First-principles data

InGaAsSb (Pmm2); PET-OMat-S (machine-learned potential); Voigt–Reuss–Hill shear modulus: 25.28 GPa; E_Hill: 63.93 GPa
trigonal HgZnSeTe (P3m1, No. 156); MACE-MPA-0 (machine-learned potential); Voigt–Reuss–Hill shear modulus: 14.79 GPa; E_Hill: 39.64 GPa; C11: 60.71 GPa; C12: 34.80 GPa; C13: 26.80 GPa; C33: 74.46 GPa